Calculated properties

1. tetragonal WSi<sub>2</sub>, under uniaxial strain of +1% in the [001] direction: r²SCAN calculated VBM–CBM gap 0.00 eV; vs experiment: WSi2 (hexagonal, P6222): band gap = 0.4 eV (film, resistivity vs temperature)
2. Ge6 Ti2 W1 (C222, no. 21), -1.5% equibiaxial strain in (001): DFT-LDA density of states N(E) averaged over approximately E<sub>F</sub> ± 0.2 eV 0.319 states/eV per atom
3. Bi2 Sr2 Zn1 (Ibam, no. 72), under uniaxial strain of +2.4% in the [001] direction: r²SCAN average volume per atom 34.2 Å³ per atom
4. NiAs-type PtSb (P63/mmc): GGA-PBEsol cell parameter a 4.172 Å, lattice parameter c 5.459 Å, ρ<sub>calc</sub> 12.79 g/cm^3, nearest-neighbor distance averaged over all atoms 2.749 Å; vs experiment: a = 4.138, c = 5.471 Å (NiAs type)